DFT results

With PBE, we obtain for InGa3Al2P6 in Cm a volume of 21.7 Å³/atom.